Simulation summary

Task: estimate the B3LYP-D4/C-PCM result for the aqueous cleavage of the Si-Si bond of SiH(SiH3)F-SiH3 (a cluster model of silicon) by NH2O⁻ (3 further explicit waters, etchant at 1 mol/L, associative path) (remark: this method missed its lab check).
Answer: free energy rise between the two structures that determine the ωB97M-V barrier (25 °C) 61.6 kJ mol⁻¹

Q: What does B3LYP-D4/C-PCM give for the wet-etch step in which aqueous F⁻ with NH₄⁺ cleaves the Si-Si bond of Si(SiH₃)₂F-SiH₃ (cluster model of Si) (3 further explicit waters, etchant at 1 mol/L, its parts already together, associative path) (remark: this method missed its lab check; B3LYP-D4 and ωB97M-V disagree, so the saddle may be misplaced)?
A: The free energy rise between the two structures that determine the ωB97M-V barrier (25 °C) is 105.8 kJ mol⁻¹.

Q: What does B3LYP-D4/C-PCM give for the aqueous cleavage of the Si-O bond of Si(OH)2F-OSiH3 (a cluster model of SiO2) by HF2⁻ (1 further explicit water, etchant at 1 mol/L, associative path) (remark: this method missed its lab check; with so few waters the barrier may be far off)?
A: The free energy rise between the two structures that determine the ωB97M-V barrier (25 °C) is 51.0 kJ mol⁻¹.

Q: What does B3LYP-D4/C-PCM give for hydrolysis of the Ga–O bond in the Ga₂O₃ cluster model GaCl₂(H₂O)-OGa(OH)₂(H₂O) by H2O in aqueous solution (3 further explicit waters, in pure water, hydrolysis) (remark: this method missed its lab check; the metal has fewer neighbors than in many solids, so may react far more easily than its film; the metal may hold too few waters; ωB97M-V's barriers on metals are below measured ones; forms with a further bridge, which can be much lower, were left out)?
A: The free energy rise between the two structures that determine the ωB97M-V barrier (25 °C) is 38.8 kJ mol⁻¹.

Task: estimate the B3LYP-D4/C-PCM result for OH⁻-induced splitting of the Sn–N bond in the oxidized tin nitride surface model SnF₃-NHSn(OH)₃ under aqueous conditions (3 further explicit waters, etchant at 1 mol/L, hydrolysis) (remark: this method missed its lab check; rough, as its top isn't a saddle; the metal has fewer neighbors than in many solids, so may react far more easily than its film; the metal may hold too few waters; ωB97M-V's barriers on metals are below measured ones; forms with a further bridge, which can be much lower, were left out).
Answer: free energy rise between the two structures that determine the ωB97M-V barrier (25 °C) 91.0 kJ mol⁻¹

Q: What does B3LYP-D4/C-PCM give for neutral hydrolysis of the Zr–N bond of Zr(OH)₃-NHZr(OH)₃ (a model cluster for the oxidized zirconium nitride surface) in water (3 further explicit waters, in pure water, hydrolysis) (remark: this method missed its lab check; rough, as its top isn't a saddle; the metal has fewer neighbors than in many solids, so may react far more easily than its film; the metal may hold too few waters; ωB97M-V's barriers on metals are below measured ones; forms with a further bridge, which can be much lower, were left out)?
A: The free energy rise between the two structures that determine the ωB97M-V barrier (25 °C) is 49.4 kJ mol⁻¹.

Task: estimate the B3LYP-D4/C-PCM result for SiH₂F-SiH₃ + HF₂⁻ + NH₄⁺ (aqueous Si–Si cleavage, Si cluster model) (3 further explicit waters, etchant at 1 mol/L, its parts already together, associative path) (remark: this method missed its lab check).
Answer: free energy rise between the two structures that determine the ωB97M-V barrier (25 °C) 96.4 kJ mol⁻¹

Q: What does B3LYP-D4/C-PCM give for Si-C bond breaking by aqueous F⁻/NH₄⁺ etchant in the Si(OH)₂F-CH₃ cluster model of low-k carbon-doped oxide (3 further explicit waters, etchant at 1 mol/L, its parts already together, associative path) (remark: this method missed its lab check)?
A: The free energy rise between the two structures that determine the ωB97M-V barrier (25 °C) is 190.8 kJ mol⁻¹.

Q: What does B3LYP-D4/C-PCM give for the aqueous cleavage of the Si-Ge bond of SiH(GeH3)(SiH3)-GeH3 (a cluster model of SiGe) by OH⁻ (3 further explicit waters, etchant at 1 mol/L, associative path) (remark: this method missed its lab check; ωB97M-V's barriers for Ge and SiGe are far above those from measured etch rates)?
A: The free energy rise between the two structures that determine the ωB97M-V barrier (25 °C) is 63.8 kJ mol⁻¹.

Q: What does B3LYP-D4/C-PCM give for OH⁻-induced splitting of the Ti–N bond in the oxidized titanium nitride surface model Ti(OH)₃-NHTi(OH)₃ under aqueous conditions (3 further explicit waters, etchant at 1 mol/L, hydrolysis) (remark: this method missed its lab check; the metal has fewer neighbors than in many solids, so may react far more easily than its film; the metal may hold too few waters; ωB97M-V's barriers on metals are below measured ones; forms with a further bridge, which can be much lower, were left out)?
A: The free energy rise between the two structures that determine the ωB97M-V barrier (25 °C) is 10.9 kJ mol⁻¹.

Task: estimate the B3LYP-D4/C-PCM result for the Si-Si bond of SiHF-Si on an edge of an H-terminated ten-atom silicon cluster (a (100) surface model), oxidized by H₂O₂ in the presence of NH₃ in water (3 further explicit waters, etchant at 1 mol/L, its parts already together, multistep oxidation) (remark: this method missed its lab check).
Answer: free energy rise between the two structures that determine the ωB97M-V barrier (25 °C) 11.5 kJ mol⁻¹

Q: What does B3LYP-D4/C-PCM give for the aqueous GeH₂(SiH₃)-SiH₃ + HF reaction (Ge–Si cleavage, SiGe cluster model) (2 further explicit waters, etchant at 1 mol/L, direct path with no adduct) (remark: this method missed its lab check; ωB97M-V's barriers for Ge and SiGe are far above those from measured etch rates)?
A: The free energy rise between the two structures that determine the ωB97M-V barrier (25 °C) is 199.7 kJ mol⁻¹.

Task: estimate the B3LYP-D4/C-PCM result for aqueous-phase scission of the tantalum–oxygen bond in TaO(OH)₂-OTaO(OH)₂ (a molecular model for Ta₂O₅) by the F⁻ ion (3 further explicit waters, etchant at 1 mol/L, a path on which the metal first binds the new group) (remark: this method missed its lab check; the metal has fewer neighbors than in many solids, so may react far more easily than its film; the metal may hold too few waters; ωB97M-V's barriers on metals are below measured ones; forms with a further bridge, which can be much lower, were left out).
Answer: free energy rise between the two structures that determine the ωB97M-V barrier (25 °C) 60.1 kJ mol⁻¹

Q: What does B3LYP-D4/C-PCM give for Si–N bond cleavage by F⁻ in the silicon nitride cluster model Si(OH)₃-NH₂ in aqueous solution (6 further explicit waters, etchant at 1 mol/L, associative path) (remark: this method missed its lab check; ωB97M-V's Si-N barriers are far below those from measured etch rates)?
A: The free energy rise between the two structures that determine the ωB97M-V barrier (25 °C) is 32.7 kJ mol⁻¹.

Task: estimate the B3LYP-D4/C-PCM result for OH⁻-induced splitting of the Nb–N bond in the oxidized niobium nitride surface model NbO(OH)₂-NHNbO(OH)₂ under aqueous conditions (3 further explicit waters, etchant at 1 mol/L, hydrolysis) (remark: this method missed its lab check; the metal has fewer neighbors than in many solids, so may react far more easily than its film; the metal may hold too few waters; ωB97M-V's barriers on metals are below measured ones; forms with a further bridge, which can be much lower, were left out).
Answer: free energy rise between the two structures that determine the ωB97M-V barrier (25 °C) 32.8 kJ mol⁻¹

Task: estimate the B3LYP-D4/C-PCM result for the aqueous cleavage of the Hf-O bond of HfF3-OHf(OH)3 (a cluster model of HfO2) by F⁻ (3 further explicit waters, etchant at 1 mol/L, a path on which the metal first binds the new group) (remark: this method missed its lab check; the metal has fewer neighbors than in many solids, so may react far more easily than its film; the metal may hold too few waters; ωB97M-V's barriers on metals are below measured ones; forms with a further bridge, which can be much lower, were left out).
Answer: free energy rise between the two structures that determine the ωB97M-V barrier (25 °C) 67.2 kJ mol⁻¹

Q: What does B3LYP-D4/C-PCM give for OH⁻-mediated Si–N bond breaking in the SiF₃-N(SiH₃)₂ cluster model of silicon nitride in water (6 further explicit waters, etchant at 1 mol/L, associative path) (remark: this method missed its lab check; ωB97M-V's Si-N barriers are far below those from measured etch rates)?
A: The free energy rise between the two structures that determine the ωB97M-V barrier (25 °C) is 78.4 kJ mol⁻¹.

Task: estimate the B3LYP-D4/C-PCM result for the aqueous cleavage of the Si-N bond of Si(NH2)(OH)2-NHSiH3 (a cluster model of silicon nitride) by H2PO4⁻ (3 further explicit waters, etchant at 1 mol/L, associative path) (remark: this method missed its lab check; probably overstates the barrier, as another protonated group would leave first; ωB97M-V's Si-N barriers are far below those from measured etch rates).
Answer: free energy rise between the two structures that determine the ωB97M-V barrier (25 °C) 26.5 kJ mol⁻¹

Task: estimate the B3LYP-D4/C-PCM result for the aqueous oxidation of the Si-As bond of SiH2(OH)-AsH2 (a cluster model of arsenic-doped silicon) by peracetic acid with HF (3 further explicit waters, etchant at 1 mol/L, its parts already together, multistep oxidation) (remark: this method missed its lab check).
Answer: free energy rise between the two structures that determine the ωB97M-V barrier (25 °C) 69.9 kJ mol⁻¹

Q: What does B3LYP-D4/C-PCM give for the aqueous oxidation of the Si-Si bond of SiF3-Si(SiH3)(GeH3)2 (a cluster model of SiGe) by H2O2 (3 further explicit waters, etchant at 1 mol/L, multistep oxidation) (remark: this method missed its lab check)?
A: The free energy rise between the two structures that determine the ωB97M-V barrier (25 °C) is 49.8 kJ mol⁻¹.

Task: estimate the B3LYP-D4/C-PCM result for the aqueous oxidation of the Si-H bond of SiH-H on an edge of a ten-atom cage cut from silicon and capped with H, as on a (100) face (a cluster model of silicon) by H2O2 with HF (3 further explicit waters, etchant at 1 mol/L, its parts already together, one-step oxidation) (remark: this method missed its lab check).
Answer: free energy rise between the two structures that determine the ωB97M-V barrier (25 °C) 134.6 kJ mol⁻¹

Task: estimate the B3LYP-D4/C-PCM result for the aqueous Ga(OH)₂(H₂O)-OGa(OH)₂(H₂O) + HF reaction (Ga–O cleavage, Ga₂O₃ cluster model) (3 further explicit waters, etchant at 1 mol/L, a path on which the metal first binds the new group) (remark: this method missed its lab check; the metal has fewer neighbors than in many solids, so may react far more easily than its film; the metal may hold too few waters; ωB97M-V's barriers on metals are below measured ones; forms with a further bridge, which can be much lower, were left out).
Answer: free energy rise between the two structures that determine the ωB97M-V barrier (25 °C) 40.0 kJ mol⁻¹

Q: What does B3LYP-D4/C-PCM give for the aqueous cleavage of the Si-C bond of SiH-CH2 at a corner of the cage Si4(CH2)6, whose other corners bear H (a cluster model of SiC) by acid hydrolysis with H3O⁺ (3 further explicit waters, etchant at 1 mol/L, dissociative path) (remark: this method missed its lab check; probably too high, as the hydronium must stay beside the bond)?
A: The free energy rise between the two structures that determine the ωB97M-V barrier (25 °C) is 167.7 kJ mol⁻¹.

Task: estimate the B3LYP-D4/C-PCM result for the reaction of OH⁻ with the SiGe oxide model cluster Ge(OH)F₂-OSiH₃ in water that breaks the Ge–O bond (3 further explicit waters, etchant at 1 mol/L, associative path) (remark: this method missed its lab check).
Answer: free energy rise between the two structures that determine the ωB97M-V barrier (25 °C) 50.8 kJ mol⁻¹

Task: estimate the B3LYP-D4/C-PCM result for the aqueous AlCl₂(H₂O)-NH₂ + HF reaction (Al–N cleavage, AlN cluster model) (3 further explicit waters, etchant at 1 mol/L, a path on which the metal first binds the new group) (remark: this method missed its lab check; the metal has fewer neighbors than in many solids, so may react far more easily than its film; the metal may hold too few waters; ωB97M-V's barriers on metals are below measured ones).
Answer: free energy rise between the two structures that determine the ωB97M-V barrier (25 °C) 52.9 kJ mol⁻¹

Task: estimate the B3LYP-D4/C-PCM result for the aqueous cleavage of the Si-N bond of Si(OSi(OH)3)(OH)2-NHSiH3 (a cluster model of nitride with silica on it) by two HF (3 further explicit waters, etchant at 1 mol/L, its parts already together, associative path) (remark: this method missed its lab check; ωB97M-V's Si-N barriers are far below those from measured etch rates).
Answer: free energy rise between the two structures that determine the ωB97M-V barrier (25 °C) 23.3 kJ mol⁻¹

Task: estimate the B3LYP-D4/C-PCM result for the aqueous cleavage of the Si-Br bond of Si(SiH3)3-Br (a cluster model of silicon after a halogen's etch) by HO2⁻ (keeping its O-O bond) (3 further explicit waters, etchant at 1 mol/L, associative path) (remark: this method missed its lab check; rough, as its top isn't a saddle).
Answer: free energy rise between the two structures that determine the ωB97M-V barrier (25 °C) 26.9 kJ mol⁻¹

Q: What does B3LYP-D4/C-PCM give for the aqueous cleavage of the Sn-O bond of Sn(CH3)2(OH)-OSn(OH)2CH3 (a cluster model of a tin-oxo resist) by water (3 further explicit waters, in pure water, hydrolysis) (remark: this method missed its lab check; rough, as its top isn't a saddle; the metal has fewer neighbors than in many solids, so may react far more easily than its film; the metal may hold too few waters; ωB97M-V's barriers on metals are below measured ones; forms with a further bridge, which can be much lower, were left out)?
A: The free energy rise between the two structures that determine the ωB97M-V barrier (25 °C) is 18.5 kJ mol⁻¹.

Q: What does B3LYP-D4/C-PCM give for the aqueous YCl₂(H₂O)-OY(OH)₂(H₂O) + HF reaction (Y–O cleavage, Y₂O₃ cluster model) (3 further explicit waters, etchant at 1 mol/L, a path on which the metal first binds the new group) (remark: this method missed its lab check; another path, with a much lower barrier, may be taken instead; the metal has fewer neighbors than in many solids, so may react far more easily than its film; the metal may hold too few waters; ωB97M-V's barriers on metals are below measured ones; forms with a further bridge, which can be much lower, were left out)?
A: The free energy rise between the two structures that determine the ωB97M-V barrier (25 °C) is 46.1 kJ mol⁻¹.

Task: estimate the B3LYP-D4/C-PCM result for Ge-Si bond breaking by H2O, with assistance from H₃PO₄, in the water-solvated GeH₂(OH)-SiH₃ cluster model of SiGe (3 further explicit waters, etchant at 1 mol/L, direct path with no adduct) (remark: this method missed its lab check; ωB97M-V's barriers for Ge and SiGe are far above those from measured etch rates).
Answer: free energy rise between the two structures that determine the ωB97M-V barrier (25 °C) 178.0 kJ mol⁻¹

Task: estimate the B3LYP-D4/C-PCM result for the SiF₃-C₆H₅ cluster (modelling a low-k film, as deposited or after a plasma) undergoing H₃O⁺-assisted hydrolysis of its Si-C bond in water (3 further explicit waters, etchant at 1 mol/L, associative path) (remark: this method missed its lab check; probably too high, as the hydronium must stay beside the bond).
Answer: free energy rise between the two structures that determine the ωB97M-V barrier (25 °C) 143.3 kJ mol⁻¹

Q: What does B3LYP-D4/C-PCM give for OH⁻-induced splitting of MoO₂(OH)-OMoO₂OH (MoO₃ model cluster) at its Mo–O bond under aqueous conditions (no further explicit waters, etchant at 1 mol/L, hydrolysis) (remark: this method missed its lab check; the metal has fewer neighbors than in many solids, so may react far more easily than its film; the metal may hold too few waters; with so few waters the barrier may be far off; ωB97M-V's barriers on metals are below measured ones; forms with a further bridge, which can be much lower, were left out)?
A: The free energy rise between the two structures that determine the ωB97M-V barrier (25 °C) is 34.1 kJ mol⁻¹.